Simulation summary

Calculations on α-W2LuKO8 with r²SCAN yield a shear modulus of 37 GPa and a Young's modulus of 99 GPa.

With HSE06, we obtain for Mg49Ge17Bi6Sb4 in #216 a volume of 24.4 Å³ per atom.

Calculations on Ga2Hg3Cu2S2Cl6(001) in #15 with r²SCAN yield a surface energy of 0.12 J/m².

With r²SCAN, we obtain for Al4ScN5 in #36 (no spin) a volume of 11.1 Å³ per atom.

With r²SCAN, we obtain for Ti6Sn2O in P-3m1 (remark: the magnetic order is undecided) a largest atomic moment of 0.24 μB, a magnetisation of 0.00 T, a size of the spin polarisation at Fermi level of 0.00 % and a lead of parallel spins over the best other order of -2 meV per magnetic atom.

With r2SCAN+rVV10, we obtain for LaB in #166 a density of 6.24 g/cm³, a cohesive energy of 5.55 eV/atom and a states at Fermi level of 0.629 per eV per atom.

Calculations on MgZr3N4 in Pm-3m with PBEsol yield a density of 6.40 g/cm³, an energy above competing phases of -16 meV/atom and a states at Fermi level of 0.16 per eV per atom.

Calculations on GaAl3N4 in P-4m2 (temperature: 300, grain: 20) with HSE06 yield a lattice thermal conductivity in its best direction at 300 K by the Boltzmann equation in HSE06 of 153.18 W/(m K), a mean lattice thermal conductivity with one isotope of each element at 300 K by the Boltzmann equation in HSE06 of 133.90 W/(m K), a share of the heat-carrying phonons' scattering that is by four-phonon collisions at 300 K by the Boltzmann equation in HSE06 of 2.0 %, a free path beyond which half of the heat is carried at 300 K by the Boltzmann equation in HSE06 of 163.4 nm, a lattice thermal conductivity along a at 300 K by the Boltzmann equation in HSE06 of 153.18 W/(m K) and a lattice thermal conductivity along b at 300 K by the Boltzmann equation in HSE06 of 153.18 W/(m K).

With PBEsol, we obtain for SnBe7Te8(0001) in #156 a surface energy of 0.23 J/m².

With r²SCAN, we obtain for CsAsTeO6 in #149 a formation energy of -1.42 eV per atom.

With HSE06, we obtain for SnTiS3 in #62 (carriers: electrons) an electron mass in HSE06, in the lightest direction of 0.37 mₑ, an electron mass in HSE06, in the heaviest direction of 8.35 mₑ, an assured density-of-states mass of the electrons in HSE06 of 2.98 mₑ, a complexity factor of the electrons in HSE06 of 5.3, an assured complexity factor of the electrons in HSE06 of 5.2 and a least vertical distance from the electrons' band to the next, near its edge, in HSE06 of 0.00 eV.

Calculations on Ag2MgF8 in P21/c with r²SCAN yield a density of 4.45 g/cm³, an energy above competing phases of -3 meV/atom and a cohesive energy of 3.21 eV/atom.

With r²SCAN, we obtain for LiZn3 in P63/mmc a bulk modulus of 69 GPa.

With r2SCAN+rVV10, we obtain for PbCsAs in #186 a density of 6.19 g/cm³, an energy above competing phases of 20 meV/atom and a cohesive energy of 2.79 eV/atom.

With HSE06 with spin-orbit coupling where it matters, at 300 K, we obtain for layered RhLiO2 a density-of-states mass of the holes in HSE06 of 9.86 mₑ.

Calculations on AgKS in #62 with r2SCAN+rVV10 yield a volume of 30.5 Å³ per atom.

Calculations on In8As7P in F-43m with G₀W₀@r2SCAN yield a complexity factor of the holes by G0W0 of 1.7, a hole mass by G0W0, in the lightest direction of 0.44 mₑ, a hole mass by G0W0, in the heaviest direction of 0.44 mₑ, an assured complexity factor of the holes by G0W0 of 1.7 and an assured density-of-states mass of the holes by G0W0 of 0.62 mₑ.

With r²SCAN, we obtain for BiCsO3 in #221 (remark: the magnetic order is undecided) a magnetic moment of 0.04 μB per atom.

Calculations on ThAgNSe in #129 with HSE06 yield an electronic permittivity of 8.17, a lowest optical vibration at Γ of 38 cm⁻¹ and a highest vibration at Γ, with the longitudinal shift of 626 cm⁻¹.

Calculations on Ag4Cs7 in #12 (spin-orbit: if heavy) with r2SCAN with the coupling to phonons (remark: relaxed again to a volume 9% larger than its try's) yield a Sommerfeld coefficient γ in r2SCAN, with any correction for spin-orbit coupling of 21.50 mJ/(mol K²).

Calculations on W2BaLi2O8 in #14 with r²SCAN yield a bulk modulus of 23 GPa.

Calculations on Fe2SrO4(110) in #36 with r²SCAN yield an ionization energy of 4.53 eV.

Calculations on Na5CuSb2 in R-3m with HSE06 yield a computed band gap of 0.95 eV.

With r²SCAN, we obtain for ZnGeN2 in I-42d (temperature: 300, carriers: electrons, doping: 19) a longitudinal modulus, as AMSET was given it of 305 GPa.